DFT results

cubic ScAs(100)/cubic RuS<sub>2</sub>(100); r2SCAN+rVV10 with HSE06 band edges (remark: this method failed a lab check: a barrier's change between two metals on one substrate); electron barrier: 0.317 eV; hole barrier: 1.43 eV
cubic ZnAl<sub>2</sub>O<sub>4</sub>(111) on top of monoclinic NiPS<sub>3</sub>(001); r2SCAN+rVV10 with HSE06 band edges; valence offset (film less substrate): 0.741 eV; conduction offset (film less substrate): 3.79 eV